Calculated properties

ordered Zr0.25Ti0.75Si0.5Ge0.5 (Pm), (001)-plane biaxial strain: -1% by r²SCAN => distance from Ge to its farthest first-shell neighbor 2.859 angstrom, out-of-plane strain ε_⊥ for the (001) orientation 0.929 %
strontium chromium rhenium oxide (Sr2CrReO6) (Fm-3m) by PBE+U => volume per atom 12.4 A^3/atom
tetragonal tungsten trioxide (P4/ncc), (001)-plane biaxial strain: +3.6% by PBE0@PBE => calculated E_gap 2.77 eV; vs measured: unstrained WO3 (P21/c): band gap 2.7 eV (indirect)
WTiO4 (Cmmm) by PET-OMat-S (machine-learned potential) (remark: doubtful: it relaxed to a cell whose proportions differ from the given one's by over 8%) => volume per atom 11.5 A^3/atom
Zn2HgSeTe2 (P3m1) by r²SCAN (remark: doubtful: the gap is so narrow that the bands may be inverted) => conduction-band effective mass 0.06 m0
ordered W0.5Mo0.5S2 (R3m), (0001)-plane biaxial strain: +2.25%, cell clamped out of plane by PBE+D3(BJ) => conduction-band effective mass 0.61 m0
GdFeO3-type barium zirconium sulfide, (010)-plane biaxial strain: +3%, cell clamped out of plane by GGA-PBEsol => mean biaxial stress (tension positive) 4.687 GPa
InGa6Sb7 (Imm2), +1.5% [010] uniaxial strain, lateral dimensions fixed by GGA-PBEsol => average nearest-neighbor distance 2.672 angstrom, distance from antimony to the closest atom in its first coordination shell 2.658 angstrom, distance from Sb to its farthest first-shell neighbor 2.824 angstrom
Ga2AlAs3 (P3m1), (0001)-plane biaxial strain: +2.4%, cell clamped out of plane by GGA-PBEsol => lowest optical phonon frequency at Γ (imaginary shown as negative) 55.58 cm-1
K8SeS3 (Pm-3m) by AM05 => volume per atom 35.0 A^3/atom
Ge2SiN4 (Pm), +1% uniaxial strain along [010] by LDA (remark: doubtful) => hole effective mass (harmonic mean over directions) 1.251 m0
ordered Ge0.25Si0.75 (Cm), uniaxial strain ∥ [100]: -0.5% by LDA => hole effective mass (harmonic mean over directions) 0.203 m0